Calculated properties

We ran DFT-HSE06 on strontium replacing indium (SrIn) in ordered In0.125Al0.875N [Cm, monoclinic] (an ordered alloy) and found that its Sr–N nearest-neighbour bond length for charge +1 is 2.27 angstrom, its Sr displacement from the ideal lattice site, charge state +1 is 0.19 angstrom, its Sr–N nearest-neighbour bond length for charge 0 is 2.26 angstrom and its Sr displacement from the ideal lattice site, charge state 0 is 0.17 angstrom.
We ran DFT-r2SCAN on strontium replacing aluminum (SrAl) in ordered Sc0.125Al0.875N [Cm, monoclinic] (an ordered alloy, on the 2a site with 4 N neighbours at a mean 1.91 Å) (remark: this charge state isn't settled) and found that its Sr–N nearest-neighbour bond length for charge +2 is 2.29 angstrom, its Sr displacement from the ideal lattice site, charge state +2 is 0.12 angstrom, its Sr–N nearest-neighbour bond length for charge +1 is 2.29 angstrom and its Sr displacement from the ideal lattice site, charge state +1 is 0.16 angstrom.